A chlorine substitutional on sulfur in Ag2TiS3 in Cmce was studied in the study of a defect (r²SCAN+rVV10, against HSE06's band edges), where its defect's formation energy in mid-gap, under the growth that favours it equals 0.23 eV.